PET-OMat-S (machine-learned potential) gives rhombohedral AsAuSr2 (space group R-3m) a ΔE_f of -0.9 eV/atom.

r²SCAN predicts that tetragonal Cu5Ta (space group P4/mmm) has a ΔE_f of 0.1 eV/atom.

r²SCAN+SOC predicts that WRu3Cu2 (space group P4/mmm) has a ΔE_f of 0.3 eV/atom.

r²SCAN predicts that hexagonal CuLaMg (space group P-62m) has a ΔE_f of 0.1 eV/atom.

r²SCAN gives orthorhombic STi (space group Cmcm) a ΔE_f of -1.6 eV/atom. In experiments on STi (P63/mmc), the formation enthalpy is -65 kcal/mol (298 K).

PET-OMAD-S (machine-learned potential) predicts that tetragonal Ca4ClSbTe2 (space group I4/mmm) has a ΔE_f of -1.6 eV/atom.

r²SCAN predicts that Na4Cu2PSb (space group Amm2) has a ΔE_f of -0.4 eV/atom.

r²SCAN predicts that orthorhombic AlZnZr2 (space group Pmmm) has a ΔE_f of -0.4 eV/atom.

PBEsol gives CuNiGaAl (space group P4mm) a ΔE_f of -0.3 eV/atom.

mBEEF gives trigonal C3Mo3NbTa2 (space group P3m1) (remark: doubtful: it includes the strain energy of another functional's geometry) a ΔE_f of -0.3 eV/atom.

LDA predicts that tetragonal Ag4La (space group I4/mmm) (remark: doubtful: it includes the strain energy of another functional's geometry) has a ΔE_f of -0.1 eV/atom.

MACE-MPA-0 (machine-learned potential) predicts that orthorhombic Mo3Nb3PtTa (space group Pmmm) has a ΔE_f of -0.2 eV/atom.

LDA predicts that rhombohedral N2SrTa (space group R-3m) (remark: doubtful: it includes the strain energy of another functional's geometry) has a ΔE_f of -1.7 eV/atom.

HSE06 predicts that hexagonal Au2Ta (space group P6/mmm) has a ΔE_f of -0.1 eV/atom.

SG4 predicts that hexagonal Ir2Mg3RhSn3 (space group P-62m) has a ΔE_f of -0.4 eV/atom.

optB88-vdW gives tetragonal CdPb4S3Se2 (space group I4mm) a ΔE_f of -0.7 eV/atom.